With DFT-r2SCAN, we obtain for rhombohedral Sr4NiRe2O12 in R-3m a theoretical direct band gap of 1.73 eV.
Calculations on inverse spinel nickel ferrite in Imma with r²SCANh yield a theoretical direct band gap of 2.38 eV, a calculated density of 5.43 g/cm³ and a formation energy with respect to competing phases of -36 meV/atom. Experimentally, NiFe2O4 (trevorite, Fd-3m) has a density of 5.164 g/cm³ (observed specific gravity, natural mineral).
With DFT-HSE06, we obtain for orthorhombic Mg2CdS3 in Cmc2_1 a theoretical direct band gap of 3.71 eV and a theoretical E_g^SOC of 3.69 eV.
Calculations on monoclinic BiScS3 in P2_1/m with DFT-HSE06 yield a theoretical direct band gap of 2.18 eV and a theoretical E_g^SOC of 1.32 eV.
Calculations on KSmSe2 in R-3m with DFT-HSE06 (remark: 4f levels left out) yield a theoretical direct band gap of 3.37 eV and a theoretical E_g^SOC of 2.48 eV.
With DFT-HSE06, we obtain for chalcopyrite copper gallium sulfide a theoretical direct band gap of 2.15 eV, a theoretical E_g^SOC of 2.14 eV, a calculated density of 4.32 g/cm³ and a formation energy with respect to competing phases of -103 meV/atom. Experimentally, it has a band gap of 2.5 eV (chalcopyrite, 298 K, direct), a band gap of 2.44 eV (chalcopyrite) and a density of 4.2 g/cm³ (gallite).
With DFT-HSE06, we obtain for tetragonal Ba2HfO4 in I4/mmm a theoretical direct band gap of 5.07 eV, a theoretical E_g^SOC of 4.85 eV, a calculated density of 7.36 g/cm³ and a formation energy with respect to competing phases of -11 meV/atom.
Calculations on RbClF in I4/mmm with PBE0 yield a theoretical direct band gap of 5.60 eV and a calculated density of 3.02 g/cm³.
With DFT-HSE06, we obtain for Th3AsN3 in R3m a theoretical direct band gap of 1.62 eV and a theoretical E_g^SOC of 1.42 eV.
With DFT-HSE06, we obtain for rhombohedral La2MgVO6 in R-3 a theoretical direct band gap of 2.90 eV.
Calculations on monoclinic Ag2CdSiSe2S2 in C2 with DFT-HSE06 yield a theoretical direct band gap of 1.86 eV.
Calculations on triclinic BaLaZnRuO6 in P1 with DFT-HSE06 yield a theoretical direct band gap of 2.68 eV.